Q: What does PBE+D3(BJ) give for an atomically thin sheet of PtSSe in P-3m1 (number of layers: 4)?
A: The density of states within about 0.2 eV of the Fermi level is 0.125 states/eV per atom.

Task: estimate the GGA-PBEsol result for a (110)-oriented surface of L10 NiFe in P4/mmm (slab thickness = 3.5 Å).
Answer: density of states within about 0.2 eV of the Fermi level 1.048 states/eV per atom, spin polarisation near the Fermi level -55.40 % and largest spin moment on one atom 2.798 μB

Task: estimate the PBE+D3(BJ) result for Ti2Cl3Br3 in Cm (remark: doubtful).
Answer: density of states within about 0.2 eV of the Fermi level 0.390 states/eV per atom and spin polarisation near the Fermi level 99.81 %

Task: estimate the DFT-LDA result for rutile-type WO2.
Answer: density of states within about 0.2 eV of the Fermi level 0.238 states/eV per atom

Task: estimate the GGA-PBEsol result for a (0001)-oriented slab of Mn3Sn (film thickness ~8 Å).
Answer: density of states within about 0.2 eV of the Fermi level 1.130 states/eV per atom, spin polarisation near the Fermi level -3.84 % and largest spin moment on one atom 2.618 μB

Task: estimate the GGA-PBEsol result for a (100)-oriented surface of Fe3Co in Pmma (slab thickness = 7.9 Å).
Answer: density of states within about 0.2 eV of the Fermi level 0.814 states/eV per atom and largest spin moment on one atom 2.737 μB

Q: What does PBEsol+D3(BJ) give for a (111)-oriented surface of Au (slab thickness = 14.2 Å)?
A: The density of states within about 0.2 eV of the Fermi level is 0.289 states/eV per atom.

Q: What does GGA-PBE give for the (010) surface of PtPdGe2 in P21/m (5.5 Å film)?
A: The density of states within about 0.2 eV of the Fermi level is 0.466 states/eV per atom.

Task: estimate the GGA-PBEsol result for a (10-10)-oriented surface of Ti3CN2 in P-3m1 (slab thickness = 10.4 Å).
Answer: density of states within about 0.2 eV of the Fermi level 0.388 states/eV per atom

Q: What does GGA-PBE give for a (110)-oriented surface of B2 ZrOs (slab thickness = 9.3 Å)?
A: The density of states within about 0.2 eV of the Fermi level is 0.779 states/eV per atom.

Q: What does GGA-PBE give for a (010)-oriented surface of FeB-type HfSi (slab thickness = 3.8 Å)?
A: The density of states within about 0.2 eV of the Fermi level is 0.613 states/eV per atom.

Q: What does GGA-PBEsol give for SrGa2Al2 in C2/m?
A: The density of states within about 0.2 eV of the Fermi level is 0.246 states/eV per atom.

Q: What does GGA-PBE give for TiCo in Pm-3m?
A: The density of states within about 0.2 eV of the Fermi level is 0.929 states/eV per atom, the mean Fermi velocity is 3.494 10⁵ m/s and the largest spin moment on one atom is 0.884 μB.

Task: estimate the r2SCAN meta-GGA result for the (111) surface of L12 FePd3 in Pm-3m (9.0 Å film).
Answer: density of states within about 0.2 eV of the Fermi level 0.640 states/eV per atom, spin polarisation near the Fermi level -55.15 % and largest spin moment on one atom 3.532 μB

Q: What does GGA-PBE give for AgSnSe2 in R-3m?
A: The density of states within about 0.2 eV of the Fermi level is 0.254 states/eV per atom and the mean Fermi velocity is 8.713 10⁵ m/s.

Task: estimate the r2SCAN meta-GGA result for a (100)-oriented surface of LiFeAs in P4/nmm (slab thickness = 3.8 Å).
Answer: density of states within about 0.2 eV of the Fermi level 0.467 states/eV per atom, spin polarisation near the Fermi level 46.68 % and largest spin moment on one atom 2.544 μB